Calculated properties

When orthorhombic Sr-Pt-Au compound Sr2Pt2Au in Immm, No. 71 is calculated with r2SCAN, the mean Bader charge (Sr) is 1.38 e, the mean Bader charge (Pt) is -1.04 e and the mean Bader charge (Au) is -0.69 e.
When Sc3Zn2Ga in P-3m1 is calculated with r2SCAN, the mean Bader charge (Sc) is 1.43 e, the mean Bader charge (Zn) is -1.29 e and the mean Bader charge (Ga) is -1.71 e.
When orthorhombic Y-Pd-Zn compound YPd6Zn5 in Cmmm, No. 65 is calculated with r2SCAN, the mean Bader charge (Y) is 1.69 e, the mean Bader charge (Pd) is -0.59 e and the mean Bader charge (Zn) is 0.37 e.
We ran r2SCAN on monoclinic V-W-Al compound V6W2Al in C2/m, No. 12 and found that its mean Bader charge (V) is 0.41 e, its mean Bader charge (W) is -1.44 e and its mean Bader charge (Al) is 0.45 e.
When trigonal Pd6BP in P-31c, No. 163 is calculated with r2SCAN, the mean Bader charge (Pd) is -0.08 e, the mean Bader charge (B) is 0.28 e and the mean Bader charge (P) is 0.23 e.
When filled skutterudite SrRu4Sb12 is calculated with r2SCAN, the mean Bader charge (Sr) is 1.44 e, the mean Bader charge (Ru) is -0.53 e and the mean Bader charge (Sb) is 0.06 e.
We ran r2SCAN+U+rVV10 on monoclinic In3TiBr6 (indium titanium bromide) in P21/c, No. 14 and found that its mean Bader charge (In) is 0.75 e, its mean Bader charge (Ti) is 1.79 e and its mean Bader charge (Br) is -0.67 e.
When A15 Nb3Sn is calculated with r2SCAN, the mean Bader charge (Nb) is 0.33 e and the mean Bader charge (Sn) is -0.98 e.
We ran r2SCAN on cubic Ta-Fe-Ni compound TaFe4Ni in F-43m, No. 216 and found that its mean Bader charge (Ta) is 1.15 e, its mean Bader charge (Fe) is -0.23 e and its mean Bader charge (Ni) is -0.25 e.
When trigonal MgAlIO6 in P-31c, No. 163 is calculated with r2SCAN, the mean Bader charge (Mg) is 1.79 e, the mean Bader charge (Al) is 2.59 e, the mean Bader charge (I) is 3.69 e and the mean Bader charge (O) is -1.35 e.
When MgV3O9 in C2/c is calculated with r2SCAN, the mean Bader charge (Mg) is 1.78 e, the mean Bader charge (V) is 2.29 e and the mean Bader charge (O) is -0.96 e.
We ran r2SCAN on tetragonal Ti-Mn-Ga compound Ti5MnGa2 in I4/mmm, No. 139 and found that its mean Bader charge (Ti) is 0.82 e, its mean Bader charge (Mn) is -1.64 e and its mean Bader charge (Ga) is -1.23 e.
When TlSrPuBr6 in P-31c is calculated with r2SCAN+U, the mean Bader charge (Tl) is 0.75 e, the mean Bader charge (Sr) is 1.60 e, the mean Bader charge (Pu) is 1.96 e and the mean Bader charge (Br) is -0.72 e.
When monoclinic Pd8SbTe2 in C2/m, No. 12 is calculated with r2SCAN, the mean Bader charge (Pd) is -0.15 e, the mean Bader charge (Sb) is 0.63 e and the mean Bader charge (Te) is 0.29 e.
When tetragonal Sr-Ag-In compound SrAg4In8 in I4/mmm, No. 139 is calculated with r2SCAN, the mean Bader charge (Sr) is 1.36 e, the mean Bader charge (Ag) is -0.35 e and the mean Bader charge (In) is 0.00 e.
When rhombohedral RhTeS2 in R-3m, No. 166 is calculated with r2SCAN, the mean Bader charge (Rh) is 0.62 e, the mean Bader charge (Te) is 0.35 e and the mean Bader charge (S) is -0.49 e.
We ran r2SCAN on triclinic Li4FeN2 (lithium iron nitride) in P-1, No. 2 and found that its mean Bader charge (Li) is 0.86 e, its mean Bader charge (Fe) is 0.45 e and its mean Bader charge (N) is -1.95 e.
When monoclinic K2BaNpTe4 (potassium barium neptunium telluride) in P2/m, No. 10 is calculated with r2SCAN+rVV10, the mean Bader charge (K) is 0.80 e, the mean Bader charge (Ba) is 1.38 e, the mean Bader charge (Np) is 1.76 e and the mean Bader charge (Te) is -1.18 e.
When Tl2CrSnF6 in Pmmn is calculated with r2SCAN+U, the mean Bader charge (Tl) is 0.85 e, the mean Bader charge (Cr) is 1.60 e, the mean Bader charge (Sn) is 1.58 e and the mean Bader charge (F) is -0.81 e.
When Ag3SbI2Cl6 in C2/m is calculated with r2SCAN+rVV10, the mean Bader charge (Ag) is 0.51 e, the mean Bader charge (Sb) is 2.22 e, the mean Bader charge (I) is -0.30 e and the mean Bader charge (Cl) is -0.53 e.
When rhombohedral Sc-Ag-Au-Zn compound Sc4AgAu2Zn in R-3m, No. 166 is calculated with r2SCAN, the mean Bader charge (Sc) is 1.59 e, the mean Bader charge (Ag) is -1.21 e, the mean Bader charge (Au) is -2.08 e and the mean Bader charge (Zn) is -1.00 e.
When tetragonal ThCo2P2 (thorium cobalt phosphide) in P4/nmm, No. 129 is calculated with r2SCAN, the mean Bader charge (Th) is 1.85 e, the mean Bader charge (Co) is -0.10 e and the mean Bader charge (P) is -0.82 e.
When cubic Ni-Cu-Zn-Al compound NiCuZnAl in F-43m, No. 216 is calculated with r2SCAN, the mean Bader charge (Ni) is -1.07 e, the mean Bader charge (Cu) is -0.73 e, the mean Bader charge (Zn) is 0.13 e and the mean Bader charge (Al) is 1.67 e.
We ran r2SCAN on monoclinic Pd8Ge2Se in C2/m, No. 12 and found that its mean Bader charge (Pd) is -0.11 e, its mean Bader charge (Ge) is 0.55 e and its mean Bader charge (Se) is -0.18 e.